Calculated properties

compound & system & method & remark & isotropic ⁸⁹Y hyperfine coupling a [MHz] & axial ⁸⁹Y hyperfine coupling b (A∥ = a + 2b) [MHz] \\
\hline
bixbyite Y$_{2}$O$_{3}$ & Ge-for-Y substitution paired with a Ca-for-Y substitution, charge +2, spin 1, on the Y site with 6 O at a mean 2.28 Å and the Y site with 6 O at a mean 2.28 Å, about C1 symmetry, nucleus: Y with 6 O at 2.20 to 2.46 Å, 4.7 Å from the atom with the most spin & r²SCAN on HSE06 geometries & the isotropic part lacks core polarization & 4.17 & 0.10 \\